{"compound": "CaMgIn", "space_group": "Pnma, No. 62", "method": "SCAN+rVV10", "calculated energy gap [eV]": 0.00}
{"compound": "TiW2NbO8", "space_group": "Cmm2, No. 35", "method": "DFT-HSE06", "calculated energy gap [eV]": 0.00}